monoclinic Ca3Ge2P4 (P2_1/c) / HSE06 / calculated band-gap energy: 1.37 eV
Mg4TlBi3 (P4/mmm) / r²SCAN / net spin moment: 0.00 μ_B/atom
hexagonal Mn3BiSb2 (P6_3/mmc) / r²SCAN / formation energy: -0.17 eV atom⁻¹
trigonal Mg2OF2 (P-3m1) / r2SCAN+rVV10 / calculated smallest direct bandgap minus fundamental bandgap of an isolated layer: 0.00 eV / isolated-layer ionization energy IE (work function if metallic): 8.20 eV / work function difference ΔΦ between the two faces of a free-standing layer: 0.00 eV / calculated bulk-to-monolayer band-gap widening: 0.38 eV / total magnetic moment per area of an isolated single layer: 0 μB per nm²
V2O3F4 (Cc) / r2SCAN+U / calculated direct gap E_g^dir: 2.87 eV
Hf2Br3Cl3 (Pmmn) / r2SCAN+rVV10 / net spin moment: 0.00 μ_B/atom
Be2(CO3)F2 (Cmm2) / r²SCAN / formation energy: -2.59 eV atom⁻¹
Ag2ReI2Cl4 (P21/c) / r2SCAN+rVV10 / mean atomic volume: 27.9 A^3/atom